DFT (r2SCAN) predicts that B2 C1 Nd1 Ni2 in #139 has a ρλ product along the least favorable axis of 19.9 ×10⁻¹⁶ Ω m².
DFT (r2SCAN) predicts that Fe2 Ni1 in #63 has a ρλ product along the least favorable axis of 10.6 ×10⁻¹⁶ Ω m² and a current spin polarization of 76 %.
DFT (r2SCAN) predicts that ZrCrB2 in Amm2 has a ρλ product along the least favorable axis of 163 ×10⁻¹⁶ Ω m².
DFT (r2SCAN) predicts that Ag1 P2 Pt5 in #71 has a ρλ product along the least favorable axis of 18.2 ×10⁻¹⁶ Ω m².
DFT (r2SCAN) gives Ga3 Pd1 Sr3 in #12 a ρλ product along the least favorable axis of 57.0 ×10⁻¹⁶ Ω m².
DFT (r2SCAN) predicts that Ca2 La1 Ni2 in #15 has a ρλ product along the least favorable axis of 36.1 ×10⁻¹⁶ Ω m².
r2SCAN+rVV10 gives Pt3AuBi8 in R-3 a ρλ product along the least favorable axis of 23.9 ×10⁻¹⁶ Ω m².
DFT (r2SCAN) gives Hf2 Ir1 Rh1 in #63 a ρλ product along the least favorable axis of 59.8 ×10⁻¹⁶ Ω m².
DFT (r2SCAN) gives Al3 Mg1 Rh1 in #62 a ρλ product along the least favorable axis of 27.0 ×10⁻¹⁶ Ω m².
DFT (r2SCAN) predicts that Ca2IrZn in Amm2 has a ρλ product along the least favorable axis of 34.7 ×10⁻¹⁶ Ω m².
r2SCAN+rVV10 gives Au4 Ba3 Sb4 in #71 a ρλ product along the least favorable axis of 56.9 ×10⁻¹⁶ Ω m².
DFT (r2SCAN) predicts that Co1 Ge3 Y2 in #25 has a ρλ product along the least favorable axis of 85.3 ×10⁻¹⁶ Ω m².
DFT (r2SCAN) gives Al2 Pd9 V1 in #123 a ρλ product along the least favorable axis of 30.6 ×10⁻¹⁶ Ω m².
DFT (r2SCAN) gives Au1 Rh2 Y2 in #127 a ρλ product along the least favorable axis of 18.3 ×10⁻¹⁶ Ω m².
DFT (r2SCAN) predicts that Bi4 Ti3 Y1 in #69 has a ρλ product along the least favorable axis of 124 ×10⁻¹⁶ Ω m².
DFT (r2SCAN) predicts that HfTiN in Pmn21 has a ρλ product along the least favorable axis of 24.5 ×10⁻¹⁶ Ω m².
DFT (r2SCAN) gives Ir1 Si2 Zr1 in #63 a ρλ product along the least favorable axis of 24.3 ×10⁻¹⁶ Ω m².
DFT (r2SCAN) predicts that Hf1 Sc3 Zr4 in #31 has a ρλ product along the least favorable axis of 30.7 ×10⁻¹⁶ Ω m².
DFT (r2SCAN) gives Ga2 Sc2 Zn1 in #12 a ρλ product along the least favorable axis of 26.1 ×10⁻¹⁶ Ω m² and a current spin polarization of 14 %.
DFT (r2SCAN) gives Ag4 Ga4 In1 in #137 a ρλ product along the least favorable axis of 19.6 ×10⁻¹⁶ Ω m².
DFT (r2SCAN) gives La3Ag2Zn2 in Immm a ρλ product along the least favorable axis of 31.7 ×10⁻¹⁶ Ω m².
DFT (r2SCAN) gives Co3 Fe3 Si2 in #47 a ρλ product along the least favorable axis of 18.1 ×10⁻¹⁶ Ω m² and a current spin polarization of 94 %.
DFT (r2SCAN) predicts that FeCo3 in Immm has a ρλ product along the least favorable axis of 8.68 ×10⁻¹⁶ Ω m² and a current spin polarization of 59 %.
DFT (r2SCAN) gives As3 Rh4 Sr2 Ti1 in #115 a ρλ product along the least favorable axis of 44.1 ×10⁻¹⁶ Ω m².